DFT results

SmFe2C2 in I4/mmm, +3% biaxial strain in the (100) plane, other dimensions held by v2-sregTM -> average DOS within approximately ±0.2 eV of the Fermi level 1.151 states/eV per atom, spin polarisation near the Fermi level 55.32 %, maximum site-projected spin moment 5.369 μB
ZrAu$_{2}$Al in #194, under biaxial strain of -1.6% in the (0001) plane by DFT-r2SCAN -> average DOS within approximately ±0.2 eV of the Fermi level 0.546 states/eV per atom, E(ε) − E(0) 7.153 meV per atom, average in-plane stress (tensile positive) -3.680 GPa
Ag$_{2}$AuCu$_{5}$ in #38, pressurized to 10 GPa by DFT-r2SCAN -> average DOS within approximately ±0.2 eV of the Fermi level 0.261 states/eV per atom
CaCuAs in #187 by DFT-PBEsol -> average DOS within approximately ±0.2 eV of the Fermi level 0.282 states/eV per atom, ⟨v$_{F}$⟩ 4.225 10⁵ m/s, G$_{H}$ 42.89 GPa, isotropic Young's modulus in the Voigt–Reuss–Hill (VRH) scheme 107.5 GPa, elastic tensor component C$_{11}$ 169.8 GPa, elastic tensor component C$_{12}$ 66.59 GPa
TaNb$_{2}$Si$_{2}$ in #127, +1.6% equibiaxial strain in (110), other strain components zero by DFT-PBEsol -> average DOS within approximately ±0.2 eV of the Fermi level 0.627 states/eV per atom, E(ε) − E(0) 10.94 meV per atom, average in-plane stress (tensile positive) 7.245 GPa
Ba$_{2}$IrS$_{6}$ in #225 by DFT-r2SCAN -> average DOS within approximately ±0.2 eV of the Fermi level 1.183 states/eV per atom
AlNi$_{6}$Ga in #123 by DFT-PBEsol -> average DOS within approximately ±0.2 eV of the Fermi level 0.919 states/eV per atom, spin polarisation near the Fermi level -38.56 %, maximum site-projected spin moment 0.247 μB
Sr$_{2}$FeTaO$_{6}$ in #123 by DFT-PBEsol -> average DOS within approximately ±0.2 eV of the Fermi level 0.266 states/eV per atom, spin polarisation near the Fermi level -42.75 %, maximum site-projected spin moment 2.973 μB
YTiGe in P4/nmm by GAM -> average DOS within approximately ±0.2 eV of the Fermi level 1.133 states/eV per atom
AlB2-type niobium diboride, +4.5% [11$\bar{2}$0]/[0001] shear strain by DFT-HSE06 -> average DOS within approximately ±0.2 eV of the Fermi level 0.273 states/eV per atom, ⟨v$_{F}$⟩ 10.26 10⁵ m/s
Sc$_{2}$MnCo$_{3}$ in #164, keeping the Sc$_{2}$MnRh$_{3}$ lattice by DFT-r2SCAN -> average DOS within approximately ±0.2 eV of the Fermi level 0.992 states/eV per atom, spin polarisation near the Fermi level -54.85 %, maximum site-projected spin moment 3.582 μB
Cs$_{2}$KTiF$_{6}$ in #225 by DFT-PBEsol (remark: doubtful: the cells may be in different spin or electronic states, so their differences needn't come from the stated change) -> average DOS within approximately ±0.2 eV of the Fermi level 0.819 states/eV per atom
PdTe2 in P-3m1 by DFT (LDA) -> average DOS within approximately ±0.2 eV of the Fermi level 0.489 states/eV per atom, ⟨v$_{F}$⟩ 6.425 10⁵ m/s
Li4FeP2 in Immm by DFT-PBEsol -> average DOS within approximately ±0.2 eV of the Fermi level 0.514 states/eV per atom, spin polarisation near the Fermi level -35.87 %, magnetocrystalline anisotropy energy per unit volume (positive values favor an easy axis) 1.097 MJ/m³, orbital part of the moment on the most strongly magnetic element 0.144 μB, G$_{H}$ 7.74 GPa, isotropic Young's modulus in the Voigt–Reuss–Hill (VRH) scheme 19.90 GPa
NbRu2Cu in P4/mmm, on the lattice of NbRu2Pt by DFT-r2SCAN -> average DOS within approximately ±0.2 eV of the Fermi level 0.986 states/eV per atom, ⟨v$_{F}$⟩ 3.377 10⁵ m/s
TaIrNi$_{2}$ in #123, keeping the TaCoNi$_{2}$ lattice by HSE12s -> average DOS within approximately ±0.2 eV of the Fermi level 0.245 states/eV per atom, maximum site-projected spin moment 0.029 μB